DFT results

formula; case; functional; remark; recoil ejection threshold [eV]; threshold recoil energy / frozen-atom removal energy
(111) face of silicon with one hydrogen atom bonded to each outermost atom; recoil ejection of H from the surface, kick 25° from the outward normal at a random open azimuth to the H atom, which has 1 H-Si bond to the surface and is outermost, 1.15 nm² cell at 0 K; r2SCAN molecular dynamics; this method missed its lab check on differences between elements' cohesive energies; 3.69; 1.05